DFT results

Hf4SiP [P4/mcc] | r2SCAN meta-GGA | V/N 18.1 A^3/atom
Hf4Ti8Bi3Sb [Cm] | DFT (PBEsol) | density of states within about 0.4 eV of the Fermi energy 0.775 states/eV per atom | enthalpy of mixing ΔH_mix from the Cmcm end members HfTi₂Sb and HfTi₂Bi 2.371 meV per atom